At the r2SCAN meta-GGA level, La2Mg4RhIr (Amm2) shows an electric field gradient Vzz at Ir of 27.4 ×10²¹ V/m², an iridium electric field gradient (EFG) asymmetry parameter of 0.85, a modulus of the iridium nuclear quadrupole coupling e²Qq/h of 540 MHz and an Ir NQR frequency ν_NQR (highest line) of 301 MHz.
According to r2SCAN meta-GGA, Zr2Co2Au (P4/mbm) has an electric field gradient Vzz at Au of 30.7 ×10²¹ V/m², a gold electric field gradient (EFG) asymmetry parameter of 0.00, a modulus of the gold nuclear quadrupole coupling e²Qq/h of 406 MHz and an Au NQR frequency ν_NQR (highest line) of 203 MHz.
According to r2SCAN+rVV10, Er4OsBr4 (C2/c) has an electric field gradient Vzz at Os of 19.2 ×10²¹ V/m², an osmium electric field gradient (EFG) asymmetry parameter of 0.02, a modulus of the osmium nuclear quadrupole coupling e²Qq/h of 399 MHz and an Os NQR frequency ν_NQR (highest line) of 200 MHz.
According to r2SCAN meta-GGA, Sc5Pd4Pt (P4/mmm) has an electric field gradient Vzz at Pt of -3.05 ×10²¹ V/m² and a platinum electric field gradient (EFG) asymmetry parameter of 0.00.
At the r2SCAN meta-GGA level, Ca3IrCu2 (Pnma) shows an electric field gradient Vzz at Ir of 11.4 ×10²¹ V/m², an iridium electric field gradient (EFG) asymmetry parameter of 0.26, a modulus of the iridium nuclear quadrupole coupling e²Qq/h of 225 MHz and an Ir NQR frequency ν_NQR (highest line) of 114 MHz.
At the r2SCAN meta-GGA level, La2Rh3IrGe4 (P-4m2) shows an electric field gradient Vzz at Ir of 5.37 ×10²¹ V/m² and an iridium electric field gradient (EFG) asymmetry parameter of 0.00.
At the r2SCAN meta-GGA level, Gd3IrGa2AlGe2 (Amm2) shows an electric field gradient Vzz at Ir of -7.72 ×10²¹ V/m², an iridium electric field gradient (EFG) asymmetry parameter of 0.00, a modulus of the iridium nuclear quadrupole coupling e²Qq/h of 152 MHz and an Ir NQR frequency ν_NQR (highest line) of 76.1 MHz.
According to r2SCAN meta-GGA, Sr2PtAuP2 (P-6m2) has an electric field gradient Vzz at Au of 49.6 ×10²¹ V/m² and a gold electric field gradient (EFG) asymmetry parameter of 0.00.
At the r2SCAN meta-GGA level, La6Au2CN (P21/c) shows an electric field gradient Vzz at Au of 6.20 ×10²¹ V/m², a gold electric field gradient (EFG) asymmetry parameter of 0.17, a modulus of the gold nuclear quadrupole coupling e²Qq/h of 82.0 MHz and an Au NQR frequency ν_NQR (highest line) of 41.2 MHz.
At the r2SCAN meta-GGA level, Nb4PtC2 (Cmcm) shows an electric field gradient Vzz at Pt of 23.0 ×10²¹ V/m², a platinum electric field gradient (EFG) asymmetry parameter of 0.67 and a carbon electric field gradient (EFG) asymmetry parameter of 0.15.
At the r2SCAN meta-GGA level, WCo2Ir (Ama2) shows an electric field gradient Vzz at Ir of -10.9 ×10²¹ V/m², an iridium electric field gradient (EFG) asymmetry parameter of 0.21, a modulus of the iridium nuclear quadrupole coupling e²Qq/h of 215 MHz and an Ir NQR frequency ν_NQR (highest line) of 108 MHz.
According to r2SCAN meta-GGA, La2AuS4 (P21/c) has an electric field gradient Vzz at Au of -34.9 ×10²¹ V/m², a gold electric field gradient (EFG) asymmetry parameter of 0.93, a modulus of the gold nuclear quadrupole coupling e²Qq/h of 461 MHz and an Au NQR frequency ν_NQR (highest line) of 262 MHz.
At the r2SCAN meta-GGA level, CsPt2B2 (C2/m) shows an electric field gradient Vzz at Pt of 51.1 ×10²¹ V/m² and a platinum electric field gradient (EFG) asymmetry parameter of 0.05.